First-principles data

crystal	space group	system	theory	remark	computed energy separation between the highest filled and lowest empty states [eV]
Ga$_3$In$_5$N$_8$	P-4	-	RPBE+D3	-	0.153
SnGeBi$_4$Se$_8$	-	Pb dopant on a Bi site (site 3 of 4) in a sheet, 12.5% Pb substitution	PBEsol	doubtful: the moment doesn't fit the electron count, so bands are partly filled on this k-mesh	0.000